Calculated properties

At the rSCAN level, W2CGe (#194) shows an atomic volume of 13.2 Å³/atom.
At the PBE+U level, Na3YV2O8 (P-3m1) shows a magnetic moment per atom of 0.00 μ_B/atom.
At the r2SCAN meta-GGA level, Pb2ZnMg2 (#13) shows an atomic volume of 25.6 Å³/atom.
At the DFT (PBE) level, CaNi4Sb12 (Im-3) shows a ΔE_f of -0.22 eV/atom.
At the r2SCAN+rVV10 level, ZrSe2 (Fm-3m) (remark: doubtful) shows a density of electronic states g(E) within roughly 0.2 eV on either side of the Fermi level of 0.290 states/eV per atom.
At the PBE+U level, AlCrZn4O7 (#194) shows a magnetic moment per atom of 0.23 μ_B/atom.
At the DFT (PBEsol) level, Fe2CoPd5 (P4/mmm) (+1.5% biaxial strain in the (100) plane) shows a magnetic moment per atom of 1.22 μ_B/atom.
At the DFT (PBEsol) level, Sn8STe7 (#47) (-1% (100) biaxial strain) shows a unit-cell edge length a of 4.418 Å, a b lattice parameter of 8.673 Å, a c-axis length of 12.32 Å, a D_calc of 6.594 g/cm³, an average nearest-neighbor distance of 3.034 Å and a minimum distance from Sn to its nearest neighbors of 2.909 Å.